Within GGA-PBEsol, the (100) surface of VWMoSi6 (Fmm2) (6.7 Å film) is found to have a nearest-neighbor distance averaged over all atoms of 2.519 Å, a distance between the top and bottom atomic planes of the slab of 4.566 Å and a minimum nearest-neighbour distance of 2.487 Å.

The (001) surface of ordered Zr$_{0.5}$Ti$_{0.5}$O$_{2}$ (P2/c, monoclinic) (d$_{slab}$ = 5.1 Å) was studied in GGA-PBEsol, where its nearest-neighbor distance averaged over all atoms equals 1.937 Å, its distance between the top and bottom atomic planes of the slab equals 3.501 Å and its minimum nearest-neighbour distance equals 1.900 Å.

A 2D slab of ordered Sn$_{0.5}$Ge$_{0.5}$Sb$_{2}$Te$_{4}$ (Cm, monoclinic) (1 monolayer) was studied in PBE+D3(BJ), where its nearest-neighbor distance averaged over all atoms equals 2.970 Å, its thickness d from the bottommost to the topmost atom equals 11.23 Å, its a equals 4.244 Å and its unit cell dimension b equals 7.356 Å.

The (100) surface of HfNb$_{2}$C$_{3}$ (C2/m, monoclinic) (d$_{slab}$ = 9.6 Å) was studied in GGA-PBE, where its nearest-neighbor distance averaged over all atoms equals 2.185 Å, its distance between the top and bottom atomic planes of the slab equals 7.896 Å and its minimum nearest-neighbour distance equals 2.109 Å.

The (010) surface of ordered W$_{0.5}$Mo$_{0.5}$Si$_{2}$ (Cmmm, orthorhombic) (d$_{slab}$ = 3.9 Å) was studied in GGA-PBEsol, where its nearest-neighbor distance averaged over all atoms equals 2.493 Å, its distance between the top and bottom atomic planes of the slab equals 2.453 Å and its minimum nearest-neighbour distance equals 2.453 Å.

The (010) surface of TiVO$_{4}$ (Cmmm, orthorhombic) (d$_{slab}$ = 9.8 Å) was studied in GGA-PBEsol, where its nearest-neighbor distance averaged over all atoms equals 1.874 Å, its distance between the top and bottom atomic planes of the slab equals 8.871 Å and its minimum nearest-neighbour distance equals 1.782 Å.

Within r²SCAN, the (110) surface of PdNiSi2 (Pmm2) (9.1 Å film) is found to have a nearest-neighbor distance averaged over all atoms of 2.342 Å, a distance between the top and bottom atomic planes of the slab of 6.952 Å and a minimum nearest-neighbour distance of 2.273 Å.

Within GGA-PBE, a (10$\bar{1}$0) thin film of AuSn (thickness of about 12 Å, with substitution of the outermost Sn by Pd) is found to have a nearest-neighbor distance averaged over all atoms of 2.761 Å, a thickness d from the bottommost to the topmost atom of 7.479 Å and a substituent–host nearest-neighbor distance in the film of 2.715 Å.

The (10$\bar{1}$0) surface of Rb$_{2}$SnF$_{6}$ (rubidium hexafluorostannate) (P$\bar{3}$m1, trigonal) (d$_{slab}$ = 5.4 Å) was studied in GGA-PBE, where its nearest-neighbor distance averaged over all atoms equals 2.219 Å, its distance between the top and bottom atomic planes of the slab equals 3.275 Å and its minimum nearest-neighbour distance equals 1.996 Å.

Within GGA-PBEsol, a (110) thin film of NaBi (around 12 Å thick, {100} surface in the parent cubic setting, substitutional Li on the outermost Na sites) is found to have a nearest-neighbor distance averaged over all atoms of 3.250 Å, a thickness d from the bottommost to the topmost atom of 9.587 Å and a substituent–host nearest-neighbor distance in the film of 3.164 Å.

Within GGA-PBE, the (010) surface of CoNiB (Ima2, orthorhombic) (d$_{slab}$ = 7.5 Å) is found to have a nearest-neighbor distance averaged over all atoms of 1.999 Å, a distance between the top and bottom atomic planes of the slab of 6.507 Å and a minimum nearest-neighbour distance of 1.891 Å.

The (10$\bar{1}$0) surface of wurtzite gallium phosphide (P6$_{3}$mc, hexagonal) (d$_{slab}$ = 13.2 Å) was studied in DFT-LDA, where its nearest-neighbor distance averaged over all atoms equals 2.303 Å, its distance between the top and bottom atomic planes of the slab equals 11.39 Å and its minimum nearest-neighbour distance equals 2.232 Å.

Within GGA-PBEsol, the (001) surface of TiAu$_{4}$ (I4/m, tetragonal) (d$_{slab}$ = 5.9 Å) is found to have a nearest-neighbor distance averaged over all atoms of 2.780 Å, a distance between the top and bottom atomic planes of the slab of 3.954 Å and a minimum nearest-neighbour distance of 2.710 Å.

Within GGA-PBEsol, the (10-10) surface of NiMn (R-3m) (6.3 Å film) (remark: doubtful) is found to have a nearest-neighbor distance averaged over all atoms of 2.335 Å, a distance between the top and bottom atomic planes of the slab of 5.298 Å and a minimum nearest-neighbour distance of 2.241 Å.

Within r²SCAN, the (0001) surface of alpha-quartz silica (d$_{slab}$ = 9.1 Å) is found to have a nearest-neighbor distance averaged over all atoms of 1.584 Å, a distance between the top and bottom atomic planes of the slab of 8.209 Å and a minimum nearest-neighbour distance of 1.513 Å.

A (10-11) film of Ti2O (about 11 Å thick, with Ag for the outermost Ti) was studied in GGA-PBE, where its nearest-neighbor distance averaged over all atoms equals 2.088 Å, its thickness d from the bottommost to the topmost atom equals 9.753 Å and its substituent–host nearest-neighbor distance in the film equals 2.672 Å.

Within GGA-PBE, the (010) surface of IrCoSi$_{2}$ (Pmc2$_{1}$, orthorhombic) (d$_{slab}$ = 12.4 Å) is found to have a nearest-neighbor distance averaged over all atoms of 2.294 Å, a distance between the top and bottom atomic planes of the slab of 11.33 Å and a minimum nearest-neighbour distance of 2.261 Å.

Within GGA-PBEsol, the (111) surface of fluorite-type platinum dialuminide (d$_{slab}$ = 17.0 Å) is found to have a nearest-neighbor distance averaged over all atoms of 2.526 Å, a distance between the top and bottom atomic planes of the slab of 14.80 Å and a minimum nearest-neighbour distance of 2.487 Å.

Within GGA-PBE, the (100) surface of Ni$_{2}$GaBi (Pmn2$_{1}$, orthorhombic) (d$_{slab}$ = 4.0 Å) is found to have a nearest-neighbor distance averaged over all atoms of 2.471 Å, a distance between the top and bottom atomic planes of the slab of 2.288 Å and a minimum nearest-neighbour distance of 2.388 Å.

Within GGA-PBE, the (11$\bar{2}$0) surface of GeSiCSn (R3m, rhombohedral) (d$_{slab}$ = 3.8 Å) is found to have a nearest-neighbor distance averaged over all atoms of 2.016 Å, a distance between the top and bottom atomic planes of the slab of 2.926 Å and a minimum nearest-neighbour distance of 1.792 Å.

A (100) thin film of InBi (indium bismuthide) (thickness of about 12 Å, with substitution of the outermost Bi by Sb) was studied in GGA-PBE, where its nearest-neighbor distance averaged over all atoms equals 3.047 Å, its thickness d from the bottommost to the topmost atom equals 9.630 Å and its substituent–host nearest-neighbor distance in the film equals 2.960 Å.

Within GGA-PBEsol, the (010) surface of NbWO$_{4}$ (Cmmm, orthorhombic) (d$_{slab}$ = 7.0 Å) is found to have a nearest-neighbor distance averaged over all atoms of 1.948 Å, a distance between the top and bottom atomic planes of the slab of 6.880 Å and a minimum nearest-neighbour distance of 1.883 Å.

The (11$\bar{2}$0) surface of ordered FeSe$_{0.5}$Te$_{0.5}$ (P$\bar{6}$m2, hexagonal) (d$_{slab}$ = 5.8 Å) was studied in GGA-PBEsol, where its nearest-neighbor distance averaged over all atoms equals 2.382 Å, its distance between the top and bottom atomic planes of the slab equals 4.165 Å and its minimum nearest-neighbour distance equals 2.319 Å.

Within r²SCAN, the (110) surface of HfZrO4 (I41/a) (7.1 Å film) is found to have a nearest-neighbor distance averaged over all atoms of 2.012 Å, a distance between the top and bottom atomic planes of the slab of 5.649 Å and a minimum nearest-neighbour distance of 1.992 Å.

Within GGA-PBEsol, the (0001) surface of geikielite (magnesium titanate) (d$_{slab}$ = 9.2 Å) is found to have a nearest-neighbor distance averaged over all atoms of 1.887 Å, a distance between the top and bottom atomic planes of the slab of 7.279 Å and a minimum nearest-neighbour distance of 1.835 Å.

Within GGA-PBEsol, the (11-20) surface of InAu2Bi (P-6m2) (8.8 Å film) is found to have a nearest-neighbor distance averaged over all atoms of 2.816 Å, a distance between the top and bottom atomic planes of the slab of 7.054 Å and a minimum nearest-neighbour distance of 2.759 Å.

The (111) surface of CaCl$_{2}$ (calcium chloride) (Fm$\bar{3}$m, cubic) (d$_{slab}$ = 7.6 Å) was studied in r²SCAN, where its nearest-neighbor distance averaged over all atoms equals 2.898 Å, its distance between the top and bottom atomic planes of the slab equals 6.025 Å and its minimum nearest-neighbour distance equals 2.872 Å.

A 2D slab of Nb$_{3}$Se$_{2}$S$_{4}$ (P1, triclinic) (1 monolayer) was studied in PBE+D3(BJ), where its nearest-neighbor distance averaged over all atoms equals 2.497 Å, its thickness d from the bottommost to the topmost atom equals 3.501 Å and its a equals 5.793 Å.

Within GGA-PBEsol, the (110) surface of Ni2CuAl (Pmm2) (6.2 Å film) is found to have a nearest-neighbor distance averaged over all atoms of 2.438 Å, a distance between the top and bottom atomic planes of the slab of 4.529 Å and a minimum nearest-neighbour distance of 2.403 Å.

The (001) surface of MoGe (P2$_{1}$3, cubic) (d$_{slab}$ = 9.9 Å) was studied in GGA-PBEsol, where its nearest-neighbor distance averaged over all atoms equals 2.517 Å, its distance between the top and bottom atomic planes of the slab equals 8.538 Å and its minimum nearest-neighbour distance equals 2.489 Å.

Within GGA-PBEsol, a (001) film of Co2CuAl (about 8 Å thick (on the ordered crystal's own axes), with Ti for the outermost Al) is found to have a nearest-neighbor distance averaged over all atoms of 2.388 Å, a thickness d from the bottommost to the topmost atom of 6.631 Å and a substituent–host nearest-neighbor distance in the film of 2.331 Å.

The (100) surface of Cu3In2AlO6 (C2/m) (5.1 Å film) was studied in GGA-PBEsol, where its nearest-neighbor distance averaged over all atoms equals 1.893 Å, its distance between the top and bottom atomic planes of the slab equals 3.400 Å and its minimum nearest-neighbour distance equals 1.810 Å.